DFT results

According to PBEsol, a neutral Cu vacancy defect in cubic InCu4La (F-43m, No. 216) (24-atom supercell, referenced to the pure elements) has a formation energy E_f of 0.98 eV.